formula	symmetry	case	method	remark	result
amorphous InGaZnO4 (cooled at 270 K/ps)	-	O atom (bonded to 2 In and 1 Zn; to 2 In and 2 Zn without the defect; 2.93 Å from the defect) at an O vacancy holding one H (charge -1; as H on metal; the missing O was bonded to 2 In and 1 Zn; nearest metals In at 1.9 Å, In at 2.0 Å, In at 2.6 Å, Ga at 3.2 Å and Ga at 3.3 Å)	DFT-r2SCAN	such values missed their lab check; a learned potential made the glass; metals trap two of the electrons, and in HSE06 such forms are almost never as stable as charge +1; includes a lasting rearrangement of the glass	C_Q(¹⁷O) 4.58 MHz; EFG asymmetry parameter η 0.59
interstitial H near the interface of Si4O5N2 on Si(001)	-	0.1 Å into the Si from interface 1, bonded to 1 N at charge +1, bonded to 1 Si at charge -1	DFT-r2SCAN	one site in one model; a metastable level in HSE06; the same calculation in HSE06 missed its lab check	defect level (0/-1) above E_V of silicon 0.36 eV
NbSi2	No. 180	freestanding 0.22-nm-thick (0001)-oriented thin film, 1 atom thick, at 300 K, current in the [10-10] direction	RPBE on rescaled r²SCAN geometries	not checked against measurements	Sharvin conductance per unit width with E_F shifted by -0.2 eV 4.73 G₀/nm; Sharvin conductance per unit width with E_F shifted by -0.1 eV 5.93 G₀/nm; Sharvin conductance per unit width with E_F shifted by +0.1 eV 4.81 G₀/nm; Sharvin conductance per unit width with E_F shifted by +0.2 eV 3.84 G₀/nm
the gas-phase dissociative electron attachment e⁻ + ZnMe(CH2Ph) → ZnMe + CH2Ph⁻	-	-	ωB97M-V//ωB97X-D3(BJ)	not checked against measurements	thermochemical threshold E_th(0 K) 1.76 eV
amorphous silicon oxycarbide with 9% C and no H (modelled as Si42C10O64)	-	one H2O molecule, at one cell's lowest site, centred 2.29 Å from the nearest atom of the undisturbed glass, closest contact O to Si 1.96 Å, at rest	r²SCAN+rVV10	the glass is a bond-switching model; for the intact gas, which may also react with the glass	molecular Bader charge 0.03 e; max. bond length (molecule) 0.976 Å; largest single-atom displacement of the glass network 0.28 Å; strain energy stored in the glass 0.82 eV
Au (fcc) sigma-9 (221)[1-10] symmetric tilt boundary containing Tl	-	area per solute atom of 0.77 nm²	DFT-r2SCAN	this method missed its lab check	solute binding energy at the most stable site relative to a substitutional site in bulk Au, negative if bound -0.42 eV
C_W defect 1.2 Å beneath the Si-terminated surface of tetragonal WSi2(112)	-	C moves off-site on relaxation	BEEF-vdW on rescaled rev-vdW-DF2 geometries	the same calculation in rev-vdW-DF2 missed its lab check on pure metals; a host atom moved far off its site; metastable, as a structure with a displaced host atom lies lower; reference state: metastable, as a structure with a displaced host atom lies lower	ΔE_seg (this site minus the equivalent site at 5.1 Å depth) -1.83 eV
gaseous Mg(C13H25N2)2 (C13H25N2 has SMILES CC(=CC(C)=NC(C)(C)C)[N-]C(C)(C)C)	-	from the crystal with space group P21/c, 4 formula units per primitive cell	rev-vdW-DF2	-	dipole moment μ 0.02 D; mean Mg-N bond length 2.088 Å
single Ru adatom on Co(0001) with In in a quarter of its top layer	-	-	transition-state theory on RPBE	not checked against measurements; the adatom is metastable, as it's lower once it enters or rearranges the surface; the added element's arrangement is assumed; the prefactor is assumed, and may be tenfold off	single-path rate of place exchange between adatom and surface atom at 25 °C 3.8e-12 s⁻¹; single-path rate of place exchange between adatom and surface atom at 100 °C 2.3e-07 s⁻¹; single-path rate of place exchange between adatom and surface atom at 250 °C 0.067 s⁻¹; single-path rate of place exchange between adatom and surface atom at 400 °C 71 s⁻¹
Ir(111)-(2×2)-O (θ = 1/4, fcc sites)	-	reacted AlMeCl2 (split into AlCl2 (on Ir and O) and CH3 (on O)), 0.98 nm⁻² coverage	r²SCAN on r²SCAN+rVV10 geometries	other products may be lower	work function with the adsorbate present 5.72 eV
bare TiN(100) slab	-	reaction NMe3 → C3H8N* + H* (by C-H scission, on the surface's metal atoms; NMe3 = trimethylamine), 1.16 nm² surface unit cell	r²SCAN+rVV10	this method missed its lab check on barriers	reaction barrier from the adsorbed state 1.90 eV; saddle-point energy relative to the isolated reactants 0.78 eV
AlN (wurtzite), Ca content 8.33% and V content 4.17% of cation sites	-	fully relaxed, single Al42Ca4V2N48 SQS	r²SCAN+rVV10	-	effective coordination number of aluminum 3.9; mean interatomic distance from Al to its bonded neighbors 1.896 Å; effective coordination number of calcium 4.0; mean interatomic distance from Ca to its bonded neighbors 2.235 Å; effective coordination number of vanadium 3.7; mean interatomic distance from V to its bonded neighbors 1.812 Å